Compound & Method & Energy of formation [eV/atom] \\
\hline
cubic Laves phase SrPd2 & DFT (PBEsol) & -0.6 \\